Q: What does DFT-r2SCAN give for AgIn2Ga9 (P4/mmm)?
A: The DOS near EF (about ±0.4 eV) is 0.355 states/eV per atom.

Task: estimate the rMS-RPBEl result for Ta12VMo11C4N12 (I4mm).
Answer: DOS near EF (about ±0.4 eV) 0.428 states/eV per atom

Task: estimate the r2SCAN+D3(BJ)-ATM result for the neutral O_i defect in Nb2MoGa2 (P4/mbm) (30-atom supercell).
Answer: DOS near EF (about ±0.4 eV) 0.411 states/eV per atom

Task: estimate the DFT-PBEsol result for the Zn_Si defect in hexagonal Ti5Si3 (site fraction 1/18).
Answer: DOS near EF (about ±0.4 eV) 0.705 states/eV per atom

Task: estimate the mBEEF result for the neutral Cr_Ga defect in CrGaAl2 (I4/mmm) (32-atom supercell).
Answer: DOS near EF (about ±0.4 eV) 0.347 states/eV per atom, DOS spin polarization near EF 9.35 %, net μ_spin per cell 3.305 μB and maximum spin magnetic moment on a single atom 3.383 μB

Q: What does DFT-r2SCAN give for ScTiSi (P4/nmm)?
A: The DOS near EF (about ±0.4 eV) is 0.807 states/eV per atom.

Task: estimate the r2SCAN+D3(BJ)-ATM result for Sr2Zn4GaSn3 (P-4m2).
Answer: DOS near EF (about ±0.4 eV) 0.237 states/eV per atom

Q: What does r2SCAN+D3(BJ)-ATM give for a neutral Ca interstitial in Ca4RhAg3 (R-3m) (32-atom cell)?
A: The DOS near EF (about ±0.4 eV) is 0.499 states/eV per atom.

Task: estimate the rev-vdW-DF2 result for TiAl (P3m1).
Answer: DOS near EF (about ±0.4 eV) 0.890 states/eV per atom

Q: What does DFT-r2SCAN give for the neutral V_Al defect (next to 6 Al, 2 Au and 2 Pd) in PdAu2Al6 (C2/m) (45-atom supercell)?
A: The DOS near EF (about ±0.4 eV) is 0.328 states/eV per atom.

Q: What does DFT-r2SCAN give for the neutral Rh_Al defect in Ca2RhAl3 (R-3m) (24-atom supercell)?
A: The DOS near EF (about ±0.4 eV) is 0.522 states/eV per atom.

Task: estimate the DFT-HSE06 result for Ti substituting for Nb in Nb4O5 (P42/nmc) (1 in 16).
Answer: DOS near EF (about ±0.4 eV) 0.160 states/eV per atom